Calculated properties

| Crystal | Space group | Case | Method | Remark | Result |
|---|---|---|---|---|---|
| adlayer of CuCp on Al/Cu-terminated η2-CuAl(001) (axes b < c < a) | - | 1.23 nm² cell | rev-vdW-DF2 | - | work function of the adsorbate-covered surface at 0.8 per nm² 3.84 eV; mean Bader partial charge summed over each adsorbate, at 0.8 adsorbates per square nanometer -0.54 e; work function of the adsorbate-covered surface at 1.6 per nm² 4.08 eV; mean Bader partial charge summed over each adsorbate, at 1.6 adsorbates per square nanometer -0.91 e; work function of the adsorbate-covered surface at 2.4 per nm² 4.05 eV; mean Bader partial charge summed over each adsorbate, at 2.4 adsorbates per square nanometer -0.88 e |
| NH adsorbed on Ir(100) | - | 1.19 nm² cell | rev-vdW-DF2 | - | work function of the adsorbate-covered surface at 13.4 per nm² 4.70 eV; mean Bader partial charge summed over each adsorbate, at 13.4 adsorbates per square nanometer -0.47 e |
| dinickel silicide | Pnma | free-standing wire, 0.47 nm across and running along [100],, 8 atoms per repeat, as Ni5Si3 | RPBE on rescaled r²SCAN geometries | this method missed its lab check on elements' work functions | Φ 4.50 eV |
| titanium | P63/mmc | free-standing wire, 0.78 nm across and running along [10-10],, 14 atoms per repeat | PBEsol on rescaled r²SCAN geometries | this method missed its lab check on elements' work functions; partly reconstructed from the ideal cut | Φ 3.68 eV |
| Zr* on Al-terminated D023-ZrAl3(110) | - | 1.47 nm² cell | rev-vdW-DF2 | - | work function of the adsorbate-covered surface at 0.7 per nm² 3.79 eV; mean Bader partial charge summed over each adsorbate, at 0.7 adsorbates per square nanometer 0.57 e; work function of the adsorbate-covered surface at 9.5 per nm² 3.95 eV; mean Bader partial charge summed over each adsorbate, at 9.5 adsorbates per square nanometer 0.36 e; work function of the adsorbate-covered surface at 10.9 per nm² 3.91 eV; mean Bader partial charge summed over each adsorbate, at 10.9 adsorbates per square nanometer 0.30 e |
| initially bare NiSi(010), in the setting Pnma, whose b is the shortest axis, after adsorbing 0.9 N per nm² | - | 1.13 nm² cell | rev-vdW-DF2//r²SCAN+rVV10 | a rebuilt layer, which a real surface needn't reach; the starting surface has a lower form | electron work function 4.99 eV; change in work function from the unmodified surface 0.12 eV |
| zirconium disilicide | Cmcm | unsupported (010) film with a thickness of 4.71 nm, made, 31 atomic layers, both faces Si-terminated and cut 2.14 Å above the next Zr layer | PBEsol on rescaled r²SCAN geometries | this method missed its lab check on elements' work functions | Φ 5.30 eV |
| titanium disilicide | Cmcm | free-standing wire, 0.95 nm across and running along [001],, 18 atoms per repeat, as Ti6Si12 | RPBE on rescaled r²SCAN geometries | this method missed its lab check on elements' work functions | Φ 4.13 eV |
| an adlayer of Me-amd on Al/Cu-terminated θ-CuAl2(101) | - | 1.41 nm² cell, Me-amd: N,N'-dimethylacetamidinate | rev-vdW-DF2 | the surface itself rearranges; may be far too high, as forms that rebuild the surface were set aside | work function of the adsorbate-covered surface at 5.0 per nm² 2.59 eV; mean Bader partial charge summed over each adsorbate, at 5.0 adsorbates per square nanometer -0.86 e |
| Re | P63/mmc | free-standing 0.63 nm thick (10-11) film, 6 atomic layers, both faces Re-terminated and cut 0.35 Å above the next layer | RPBE on rescaled r²SCAN geometries | this method missed its lab check on elements' work functions | Φ 4.81 eV |
| hafnium disilicide | Cmcm | free-standing wire, 0.82 nm across and running along [001],, 12 atoms per repeat, as Hf4Si8 | RPBE on rescaled r²SCAN geometries | this method missed its lab check on elements' work functions | Φ 3.99 eV |
| Ni2Al3 | P-3m1 | free-standing wire, 1.06 nm across and running along [0001],, 32 atoms per repeat, as Al19Ni13 | PBEsol on rescaled r²SCAN geometries | this method missed its lab check on elements' work functions | Φ 4.57 eV |
| F adsorbed on clean Au(100), coverage 0.7 nm⁻² | - | 1.34 nm² cell | RPBE//r²SCAN+rVV10 | r2SCAN+rVV10 missed its lab check on level shifts | electron work function 5.12 eV; change in work function from the unmodified surface 0.27 eV |
| ScAl | Pm-3m | free-standing wire, 0.6 nm across and running along [100],, 5 atoms per repeat, as Al3Sc2 | PBEsol on rescaled r²SCAN geometries | this method missed its lab check on elements' work functions | Φ 3.66 eV |
| Pd2Al3 | P-3m1 | free-standing 0.49 nm diameter [2-1-10] nanowire, 5 atoms per repeat, as Al3Pd2 | RPBE on rescaled r²SCAN geometries | this method missed its lab check on elements' work functions; partly reconstructed from the ideal cut | Φ 3.84 eV |
| acac overlayer on the (100) face of rhodium | - | 1.16 nm² cell, acac: acetylacetonate | rev-vdW-DF2 | - | work function of the adsorbate-covered surface at 0.9 per nm² 4.83 eV; mean Bader partial charge summed over each adsorbate, at 0.9 adsorbates per square nanometer -0.68 e; work function of the adsorbate-covered surface at 1.7 per nm² 4.52 eV; mean Bader partial charge summed over each adsorbate, at 1.7 adsorbates per square nanometer -0.71 e; work function of the adsorbate-covered surface at 2.6 per nm² 3.95 eV; mean Bader partial charge summed over each adsorbate, at 2.6 adsorbates per square nanometer -0.75 e |
| tungsten | Im-3m | unsupported (110) film with a thickness of 1.12 nm, made, 5 atomic layers, with 7 N atoms/nm² adsorbed in an ordered layer on the top face | r2SCAN | this method missed its lab check on elements' work functions | average work function of the top and bottom surfaces 5.25 eV |
| purple plague | Fm-3m | unsupported (111) film with a thickness of 0.69 nm, made, 6 atomic layers, both faces Al-terminated and cut 0.87 Å above the next Au layer | PBEsol on rescaled r²SCAN geometries | this method missed its lab check on elements' work functions | Φ 4.40 eV |
| copper | Fm-3m | unsupported (100) film with a thickness of 1.07 nm, made, 6 atomic layers, with 7.8 Cl atoms/nm² adsorbed in an ordered layer on the top face | RPBE on rescaled r²SCAN geometries | this method missed its lab check on elements' work functions | average work function of the top and bottom surfaces 4.81 eV |
| vanadium disilicide | P6222 | unsupported (10-11) film with a thickness of 0.74 nm, made, 16 atomic layers, both faces Si-terminated and cut 0.60 Å above the next Si layer | r2SCAN | this method missed its lab check on elements' work functions; magnetic here, unlike the bulk, perhaps spuriously | Φ 5.05 eV |
| tantalum nitride | P-6m2 | unsupported (0001) film with a thickness of 1.3 nm, made, 9 atomic layers, both faces Ta-terminated, with 6.7 N atoms/nm² adsorbed in an ordered layer on the top face | PBEsol on rescaled r²SCAN geometries | this method missed its lab check on elements' work functions | average work function of the top and bottom surfaces 5.40 eV |
| tantalum phosphide | I41md | unsupported (001) film with a thickness of 0.57 nm, made, 4 atomic layers, unlike faces with the top one Ta-terminated, with 9 H atoms/nm² adsorbed in an ordered layer on the top face | RPBE on rescaled r²SCAN geometries | this method missed its lab check on elements' work functions; the relaxation wasn't fully converged | average work function of the top and bottom surfaces 5.12 eV |
| niobium disilicide | P6222 | unsupported (10-10) film with a thickness of 1.62 nm, made, 23 atomic layers, both faces Si-terminated and cut 0.66 Å above the next Si layer | r2SCAN | this method missed its lab check on elements' work functions | Φ 4.41 eV |
| S adsorbed on clean TiN(100), coverage 8.4 nm⁻² | - | 0.71 nm² cell | RPBE//r²SCAN+rVV10 | a rebuilt layer, which a real surface needn't reach; the slab may be too thin | electron work function 5.35 eV; change in work function from the unmodified surface 2.72 eV |